Simulation summary

KSrP (space group F-43m) | PET-OMat-S (machine-learned potential) | isotropic shear modulus μ (Hill approximation): 11.56 GPa | Young's modulus (Voigt–Reuss–Hill average): 30.57 GPa | stiffness matrix element C11: 55.33 GPa | stiffness matrix element C12: 15.39 GPa | stiffness matrix element C44: 7.88 GPa | Hill-averaged Poisson ratio: 0.323
TaNbPt4Al6 (space group I4/mmm) | WC+SOC | D(E) averaged from about 0.4 eV below to about 0.4 eV above E_F: 0.347 states/eV per atom
HfNbMo6 (space group P4/mmm) | SCAN | mean atomic volume: 16 A^3/atom
InTi2Mo (space group P4/mmm) | GGA-PBEsol | mass density: 7.518 g/cm^3 | nearest-neighbor distance averaged over all atoms: 2.751 angstrom | lattice parameter a: 3.261 angstrom | cell parameter along the c axis: 6.365 angstrom | In-site bond length averaged over the 14 nearest neighbours: 3.054 angstrom
LaTlS2 (space group R-3m) | HSE03 | theoretical electronic band gap: 2.5 eV
cubic Cu3AsSe4 (space group P-43m), external pressure of 1.5 GPa | HSEsol | theoretical electronic band gap: 0.0 eV [measured: Cu3AsSe4 (I-42m) at ambient pressure: band gap = 0.88 eV (298 K)]
ZrPd2P2 (space group P-3m1) | LAK | mean atomic volume: 17 A^3/atom
orthorhombic CuSi2P3 (space group Imm2), biaxial ε_∥ = -1%, (100) plane | r²SCAN | mean atomic volume: 18 A^3/atom
trigonal Sr2NH (space group P-3m1), lattice parameters set to Ba2NH values | vdW-DF-cx | theoretical minimum vertical band gap: 1.891 eV
Zr2TiNbN4 (space group P3m1) | r²SCAN | ΔE_f: -1.7 eV per atom
tetragonal Zn4SeS2Te (space group I-4) | GGA-PBEsol | theoretical minimum vertical band gap: 1.437 eV
tetragonal YTiAl (space group P4/nmm) | r2SCAN+SOC | D(E) averaged from about 0.2 eV below to about 0.2 eV above E_F: 1.075 states/eV per atom